DFT results

With r2SCAN+U, we obtain for CrRu2O6 (P42/mnm) an E_form of -1.57 eV per atom.
With PBEsol, we obtain for Li2Th3Sb2O4 (I4/mmm) an E_form of -2.52 eV per atom.
Calculations on barium digermanide (P4332) with PBE yield an E_form of -0.51 eV per atom.
Calculations on K3LuCl6 (R-3c) with PBE yield an E_form of -2.16 eV per atom.
As measured, BeAl2O4 (chrysoberyl, Pnma) has a formation enthalpy of -2300.8 kJ/mol (298.15 K). Calculations on beryllium aluminate (P63mc) with r2SCAN yield an E_form of -3.20 eV per atom.
With r2SCAN+rVV10, we obtain for Ra3IBr5 (Amm2) an E_form of -2.44 eV per atom.
With r2SCAN, we obtain for Fe3CoAl2 (P-3m1) an E_form of -0.22 eV per atom.
With r2SCAN+D4, we obtain for H2SiO (P21/m) an E_form of -1.07 eV per atom.